{"compound": "4H-SiC", "space_group": "P63mc", "system": "complex of a carbon antisite on the silicon site and a vanadium dopant on a silicon site, 4H polytype, charge 0, spin 1/2, on the quasi-cubic site of Si and the quasi-cubic site of Si, about C1 symmetry, nucleus: Si with 4 C at 1.87 to 1.89 Å, 3.14 Å from the atom with the most spin", "method": "r²SCAN on HSE06 geometries", "remark": "the isotropic part lacks core polarization", "Fermi-contact hyperfine coupling a for silicon-29 [MHz]": -35.1, "²⁹Si dipolar hyperfine coupling T (A∥ = a_iso + 2T) [MHz]": -2.31}
{"compound": "ZrO2(001) (monoclinic, clean surface)", "system": "O atom (in ClMoO2; bonded to Mo, and to Zr of the surface; O-Mo 1.77 Å, O-surface Zr 2.20 Å) of reacted MoO2Cl2 (split into ClMoO2 (on O and Zr) and Cl (on Zr)), coverage 0.93 × 10¹⁴ cm⁻²", "method": "r²SCAN ΔSCF on r²SCAN+rVV10 geometries", "remark": "its lab check passed, but had no case like this; the surface is metastable, as it has a lower form; other products may be lower", "O 1s core ionization energy (relative to the vacuum level of the surface with no adsorbate, calibrated using one experimental peak) [eV]": 536.17, "O 1s CLS relative to the substrate component [eV]": 0.49, "initial-state contribution to the O 1s core-level shift relative to the substrate peak [eV]": 0.78, "screening component of the substrate-referenced oxygen 1s binding-energy shift [eV]": -0.29}
{"compound": "rhombohedral LaAlO3", "space_group": "R-3c", "system": "nitrogen dopant on an oxygen site, total magnetization (μB): 0 for q = +3, 1 for q = +2, metastable minimum for q = +2", "method": "HSE06 hybrid DFT", "remark": "it has rearranged away from the named sites; one charge is never the lowest (negative U); such values missed their lab check", "lattice relaxation energy in charge state +3, starting from the relaxed structure of charge state +2 [eV]": 1.38, "HR factor, q = +3, starting at the q = +2 geometry": 41, "effective vibrational energy ħΩ of the charge +3 state along the +3/+2 configuration coordinate [meV]": 28, "effective vibrational energy ħΩ of the charge +2 state along the +3/+2 configuration coordinate [meV]": 29, "PL band width W(0 K) for hole capture by the +2 state [eV]": 0.55}
{"compound": "free-standing (001) slab of polar orthorhombic (Pca21) Hf0.5Zr0.5O2 with 6 cation layers", "system": "polar axis c, Hf and Zr in alternate planes, with 2 × (O replaced by NH) on each face per 26 Å² cell, faces named by its polarization as cut", "method": "r²SCAN+rVV10", "remark": "not checked against measurements; the film left that phase as it relaxed, and what it became depends on the search", "(d_1,2 − d_bulk)/d_bulk for cation planes numbered from the +P face [%]": -0.8, "(d_5,6 − d_bulk)/d_bulk for cation planes numbered from the +P face [%]": -0.9}
{"compound": "Al", "space_group": "Fm-3m", "system": "Ge_Al at the 60° 1/2⟨110⟩ dislocation, b = 1/2⟨110⟩, line direction ⟨110⟩, slip plane (111), defect spacing of 8.5 Å along the line", "method": "r²SCAN on PBEsol geometries", "remark": "this method missed its lab check", "Eb to the dislocation, positive if attractive [eV]": 0.18}
{"compound": "α-cristobalite SiO2(101) surface with 4.9 single silanol groups per nm²", "system": "band of the Si-O stretch of O bonded to Mo and Si (mixed with the Si-O stretch of OH bonded to Si; Mo-O stretch of O bonded to Mo and Si; one mode per cell) at the reacting site after the step O-MoCl4* + N2H4 → O-MoCl3(NHNH2)* + HCl (earlier: MoCl5 binds at O-H and loses Cl as HCl), 1.6 nm² surface cell", "method": "rev-vdW-DF2", "remark": "such values missed their lab check in r2SCAN+rVV10; the product may have lower forms", "ω_harm [cm^-1]": 958}
{"compound": "Ga at the Σ7 (321)/[-111] symmetric tilt GB in bcc Mo", "system": "replacing Mo at the most compressed boundary site, coverage of one solute atom per 0.93 nm²", "method": "r2SCAN meta-GGA", "remark": "this method missed its lab check", "energy change on moving the solute from a substitutional site in bulk Mo to the segregation site [eV]": -0.70}
{"compound": "solid Li2(C11H25N2Si)2 (C11H25N2Si has SMILES CC(C)[N-][Si](C)(C)CN1CCCCC1)", "system": "molecular crystal, sp. gr. C2/c, Z(primitive) = 2", "method": "rev-vdW-DF2", "ρ [g/cc]": 1.092, "lattice parameter along the unique axis [Å]": 8.187}
{"compound": "Al(N(CH3)2)3F(a) → Al(N(CH3)2)2F(a) + N(CH3)2(a) on Al-terminated D0_23-type ZrAl3(110)", "method": "harmonic transition-state theory on RPBE//rev-vdW-DF2", "lg(k_fwd/s⁻¹) at 200 °C": 10.2, "lg(k_fwd/s⁻¹) at 300 °C": 10.7, "lg(k_fwd/s⁻¹) at 400 °C": 11.1, "log10 of the reverse rate coefficient in s⁻¹ per surface site at 300 °C, for unit coverages of the reacting species": -3.2}
{"compound": "amorphous InZnO_x (In/Zn = 5/1)", "system": "12 O atoms (those within 4 Å of the defect) at an O vacancy holding one H (charge +1; as H on metal; the missing O was bonded to 1 In and 2 Zn; nearest metals Zn at 1.8 Å, Zn at 1.9 Å, In at 2.0 Å, In at 3.2 Å and In at 3.7 Å)", "method": "r2SCAN meta-GGA", "remark": "not checked against measurements; a learned potential made the glass; without the cell's charged background, about 0.2 eV higher per unit of positive charge", "site-averaged initial-state O 1s CLBE shift relative to the same sites without the defect [eV]": 0.07}
{"compound": "monoclinic HfO2", "space_group": "P21/c", "system": "N on O's site next to Ta on Hf's site, charge -1, spin 1/2, on the O site with 4 Hf at a mean 2.20 Å, about C1 symmetry, nucleus: Hf with 6 O at 2.05 to 2.26 Å and 1 N at 2.12 Å, 3.34 Å from the atom with the most spin", "method": "PBEsol on HSE06 geometries", "remark": "hardly checked against measurements for such a metal; the isotropic part lacks core polarization", "isotropic hyperfine coupling constant of ¹⁷⁷Hf [MHz]": 18.2, "axial part (A∥ − A_iso)/2 of the ¹⁷⁷Hf hyperfine tensor [MHz]": -0.41}
{"compound": "LiF", "space_group": "Fm-3m", "system": "stretched along [100], otherwise unconstrained", "method": "r2SCAN meta-GGA", "deformation energy ΔE at 1% strain in tension [meV per atom]": 0.2, "deformation energy ΔE at 2.5% strain in tension [meV per atom]": 1.5, "deformation energy ΔE at 5% strain in tension [meV per atom]": 5.8, "deformation energy ΔE at 7.5% strain in tension [meV per atom]": 12.0}